amorphous Al61Zr32Si7 oxide by r2SCAN with HSE06's shift (remark: a learned potential made the glass) -> calculated optical band gap (Tauc) 5.58 eV, real part of the refractive index at 633 nm 1.833
amorphous 44.9Ta2O5–55.1TeO2 (mol%) by r2SCAN with HSE06's shift (remark: a learned potential made the glass) -> calculated optical band gap (Tauc) 4.12 eV, real part of the refractive index at 633 nm 2.120
amorphous 62.1SiO2–24.2B2O3–13.7MgO (mol%) by r2SCAN with HSE06's shift (remark: a learned potential made the glass) -> calculated optical band gap (Tauc) 7.54 eV, real part of the refractive index at 633 nm 1.472
amorphous 48.5HfO2–22La2O3–21.2Sc2O3–8.3Ta2O5 (mol%) by r2SCAN with HSE06's shift (remark: a learned potential made the glass) -> calculated optical band gap (Tauc) 5.24 eV, real part of the refractive index at 633 nm 2.090
amorphous Hf59Si30Zr11 oxide by r2SCAN with HSE06's shift (remark: a learned potential made the glass) -> calculated optical band gap (Tauc) 5.67 eV, real part of the refractive index at 633 nm 1.910
amorphous Nb63Ti37 oxide by r2SCAN with HSE06's shift (remark: a learned potential made the glass) -> calculated optical band gap (Tauc) 4.11 eV, real part of the refractive index at 633 nm 2.257
amorphous 89.5SiO2–10.5Al2O3 (mol%) by r2SCAN with HSE06's shift (remark: a learned potential made the glass) -> calculated optical band gap (Tauc) 7.01 eV, real part of the refractive index at 633 nm 1.484
amorphous Zr84Sc16 oxynitride with 47% N by r2SCAN with HSE06's shift (remark: a learned potential made the glass) -> calculated optical band gap (Tauc) 3.06 eV, real part of the refractive index at 633 nm 2.563
amorphous 29.4Al2O3–52.9HfO2–17.6Ta2O5 (mol%) by r2SCAN with HSE06's shift (remark: a learned potential made the glass) -> calculated optical band gap (Tauc) 4.90 eV, real part of the refractive index at 633 nm 1.977
amorphous Zr57Hf43 oxide by r2SCAN with HSE06's shift (remark: a learned potential made the glass) -> calculated optical band gap (Tauc) 5.13 eV, real part of the refractive index at 633 nm 2.168
amorphous As28Se72 by r2SCAN with HSE06's shift (remark: a learned potential made the glass; this method failed a lab check: Tauc gap, between like materials) -> calculated optical band gap (Tauc) 1.51 eV
amorphous Al56Si30Ti14 oxide by r2SCAN with HSE06's shift (remark: a learned potential made the glass) -> calculated optical band gap (Tauc) 4.29 eV, real part of the refractive index at 633 nm 1.701
amorphous Ge18Si12Te70 by r2SCAN with HSE06's shift (remark: a learned potential made the glass; this method failed a lab check: Tauc gap, between like materials) -> calculated optical band gap (Tauc) 0.721 eV
amorphous 92SiO2–8ZrO2 (mol%) by r2SCAN with HSE06's shift (remark: a learned potential made the glass) -> calculated optical band gap (Tauc) 6.62 eV, real part of the refractive index at 633 nm 1.518
amorphous Si0.66Al0.17Y0.17O1.286N0.363 by r2SCAN with HSE06's shift (remark: a learned potential made the glass) -> calculated optical band gap (Tauc) 5.29 eV, real part of the refractive index at 633 nm 1.721
amorphous 56.6Ta2O5–32.1Al2O3–11.3ZrO2 (mol%) by r2SCAN with HSE06's shift (remark: a learned potential made the glass) -> calculated optical band gap (Tauc) 4.88 eV, real part of the refractive index at 633 nm 1.933
amorphous 54.4SiO2–18.3Ta2O5–27.2HfO2 (mol%) by r2SCAN with HSE06's shift (remark: a learned potential made the glass) -> calculated optical band gap (Tauc) 5.18 eV, real part of the refractive index at 633 nm 1.794
amorphous Si0.66Al0.17Y0.17O1.073N0.505 by r2SCAN with HSE06's shift (remark: a learned potential made the glass) -> calculated optical band gap (Tauc) 5.13 eV, real part of the refractive index at 633 nm 1.781
amorphous 66SnO2–20SiO2–14MgO (mol%) by r2SCAN with HSE06's shift (remark: a learned potential made the glass) -> calculated optical band gap (Tauc) 2.96 eV, real part of the refractive index at 633 nm 1.896
amorphous Si0.78Al0.22O1.046N0.563 by r2SCAN with HSE06's shift (remark: a learned potential made the glass) -> calculated optical band gap (Tauc) 5.21 eV, real part of the refractive index at 633 nm 1.707
amorphous 41HfO2–35ZrO2–24SiO2 (mol%) by r2SCAN with HSE06's shift (remark: a learned potential made the glass) -> calculated optical band gap (Tauc) 5.41 eV, real part of the refractive index at 633 nm 1.992
amorphous Ge47As8Se45 by r2SCAN with HSE06's shift (remark: a learned potential made the glass; this method failed a lab check: Tauc gap, between like materials) -> calculated optical band gap (Tauc) 0.811 eV
amorphous As22Sn15Ge13Se50 by r2SCAN with HSE06's shift (remark: a learned potential made the glass; this method failed a lab check: Tauc gap, between like materials) -> calculated optical band gap (Tauc) 1.09 eV
amorphous Si0.94Al0.06O0.08N1.26 by r2SCAN with HSE06's shift (remark: a learned potential made the glass) -> calculated optical band gap (Tauc) 4.65 eV, real part of the refractive index at 633 nm 2.006
amorphous Hf79Al12Sr9 oxide by r2SCAN with HSE06's shift (remark: a learned potential made the glass) -> calculated optical band gap (Tauc) 5.55 eV, real part of the refractive index at 633 nm 2.019
amorphous Si0.7Al0.24B0.06O0.442N0.939 by r2SCAN with HSE06's shift (remark: a learned potential made the glass) -> calculated optical band gap (Tauc) 4.69 eV, real part of the refractive index at 633 nm 1.903
amorphous 71.8HfO2–28.2Al2O3 (mol%) by r2SCAN with HSE06's shift (remark: a learned potential made the glass) -> calculated optical band gap (Tauc) 5.68 eV, real part of the refractive index at 633 nm 1.956
amorphous 60.2ZrO2–20.5Al2O3–19.3HfO2 (mol%) by r2SCAN with HSE06's shift (remark: a learned potential made the glass) -> calculated optical band gap (Tauc) 5.26 eV, real part of the refractive index at 633 nm 2.051
amorphous Si64Al19Li17 oxide by r2SCAN with HSE06's shift (remark: a learned potential made the glass) -> calculated optical band gap (Tauc) 6.93 eV, real part of the refractive index at 633 nm 1.529
amorphous Si63Al25Ba12 oxynitride with 36% N by r2SCAN with HSE06's shift (remark: a learned potential made the glass) -> calculated optical band gap (Tauc) 5.28 eV, real part of the refractive index at 633 nm 1.752
amorphous Si95Y5 oxide by r2SCAN with HSE06's shift (remark: a learned potential made the glass) -> calculated optical band gap (Tauc) 6.84 eV, real part of the refractive index at 633 nm 1.500
amorphous Ta69Si21Pb10 oxide by r2SCAN with HSE06's shift (remark: a learned potential made the glass) -> calculated optical band gap (Tauc) 4.66 eV, real part of the refractive index at 633 nm 1.984